{"compound": "P42/nmc-phase ZrO2 whose cation sites are 3.12% Co and whose O sites are 1.56% vacant, the vacancies compensating the dopant", "system": "fully relaxed, single Zr31CoO63 SQS", "method": "r2SCAN+rVV10", "volume per cation site [Å³]": 33.46, "net spin moment of the cell (from a start with parallel spins) [μB]": 3}
{"compound": "(101) face of alpha-cristobalite SiO2 carrying 4.9 hydroxyls per square nanometre as single silanols", "system": "C atom (bonded to H, O and 2 C; one of 3 alike) of intact adsorbed Al(OiPr)3, surface coverage 0.61 nm⁻²", "method": "r2SCAN ΔSCF on r2SCAN+rVV10 geometries", "remark": "its lab check passed, but had no case like this", "core-level C 1s binding energy (from the vacuum level of the adsorbate-free surface, calibrated to one measured line) [eV]": 291.56}
{"compound": "polar Pca2₁ ZrO2 containing Ca on 3.12% of cation sites together with compensating O-site vacancies on 1.56% of O sites", "system": "(001) film biaxially strained by 0%, one Zr31CaO63 SQS, P reversal in 32 f.u., lowest path found, path unconstrained", "method": "PBEsol", "remark": "not checked against measurements", "switching barrier [meV per formula unit]": 28.2}
{"compound": "SiO2-covered Si(001) (model #3)", "system": "Si atom (bonded to 4 Si at 2.35 to 2.39 Å; 2.3 Å from the defect's centre; 3.3 Å into the Si from the interface) at a Si vacancy (charge -1; spin moment 1 μB; 4.8 Å into the Si from the interface) in a stack", "method": "PBEsol ΔSCF on HSE06 geometries", "remark": "atoms' shifts narrowly missed their lab check; one small model of the interface; atoms move off their sites; the frozen core made Si's shifts 12% too large in test molecules", "initial-state part of the Si 2p shift (relative to the same atom without the defect) [eV]": -0.37, "final-state (screening) part of the Si 2p shift (relative to the same atom without the defect) [eV]": -0.05}
{"compound": "gaseous SbOCl2", "system": "name: dichlorooxoantimony", "method": "ωB97M-V without VV10//ωB97X-D3(BJ)", "remark": "not checked against measurements", "mean static electronic polarizability [Å³]": 11.0}
{"compound": "surface step CH2C(O)CHC(CH2)O* + O* → CH2C(O)CHC(CH)O* + OH* on the (321) face of molybdenum", "method": "harmonic transition-state theory on rev-vdW-DF2", "remark": "this method missed its lab check on barriers", "log10 of the forward rate constant in s⁻¹ (200 °C, per site at unit coverages)": 0.8, "log10 of the forward rate constant in s⁻¹ (300 °C, per site at unit coverages)": 3.0, "log10 of the forward rate constant in s⁻¹ (400 °C, per site at unit coverages)": 4.5, "log10 of the backward rate constant in s⁻¹ (300 °C, per site at unit coverages)": 2.9}
{"compound": "AlN", "system": "aluminum antisite on the nitrogen site (Al_N), charge +3, spin 1/2, about C1 symmetry, nucleus: N with 4 Al at 1.87 to 1.92 Å, 2.8 Å from the atom with the most spin", "method": "HSE06", "remark": "this charge is never the stable one", "isotropic ¹⁴N hyperfine coupling a [MHz]": 21.0, "axial ¹⁴N hyperfine coupling b (A∥ = a + 2b) [MHz]": 2.87, "quadrupole coupling eQVzz/h of ¹⁴N [MHz]": 0.37, "field-gradient asymmetry η": 0.37, "net spin on the atom (in its Voronoi cell) [electrons]": 0.059, "net s spin on the atom (in its PAW sphere) [electrons]": 0.007}
{"compound": "the gas-phase dissociative ionization e⁻ + SeBr → Se⁺ + Br + 2 e⁻", "method": "PBE0-D3(BJ)//ωB97X-D3(BJ)", "remark": "not checked against measurements", "thermochemical threshold energy at 0 K [eV]": 12.17}
{"compound": "substitutional N at the O site in amorphous InGaZnO4", "system": "O site, original bond lengths 1.91 Å (Ga) and 2.14, 2.26, 2.33 Å (In)", "method": "HSE06", "remark": "a learned potential made the glass; not checked against measurements, and a related check on crystals missed; one site in one model", "transition level above valence band (+1/-1) [eV]": 1.32}
{"compound": "Si", "system": "platinum-arsenic pair (Pt_Si–As_Si), charge 0, spin 1/2, about Cs symmetry, nucleus: Si with 3 Si at 2.34 to 2.36 Å and 1 As at 2.38 Å, 3.88 Å from the atom with the most spin, mean of 2 alike", "method": "r2SCAN on HSE06 geometries", "remark": "the isotropic part lacks core polarization", "isotropic ²⁹Si hyperfine coupling a [MHz]": -15.3, "axial ²⁹Si hyperfine coupling b (A∥ = a + 2b) [MHz]": -2.14}
{"compound": "amorphous In-Ga-Zn-O (In:Ga:Zn = 1:3:2)", "system": "O atom (bonded to 1 Ga and 3 Zn; 3.34 Å from the defect) at an O vacancy (charge 0; the missing O was bonded to 1 In, 1 Ga and 1 Zn; nearest metals Zn at 1.5 Å, Ga at 1.6 Å, In at 2.5 Å, Ga at 3.1 Å and Ga at 3.1 Å)", "method": "HSE06 on r2SCAN geometries", "remark": "such values missed their lab check; a learned potential made the glass", "quadrupole coupling C_Q of ¹⁷O [MHz]": -2.95}
{"compound": "bare Ir(111) surface", "system": "surface Ir atom (bonded to 9 Ir, and to Si of the adsorbate; 0.1 Å above the adsorbate-free surface's top heavy atom) beside reacted SiMe3Cl (split into C3H9Si (on Ir) and Cl (on Ir)), surface coverage 0.98 nm⁻²", "method": "PBEsol ΔSCF on r2SCAN+rVV10 geometries", "remark": "its lab check passed, but had no case like this; other products may be lower", "core-level Ir 4f7/2 binding energy (from the Fermi level, calibrated to one measured line) [eV]": 60.37, "core-level Ir 4f7/2 binding-energy shift (relative to the substrate's own line) [eV]": -0.44}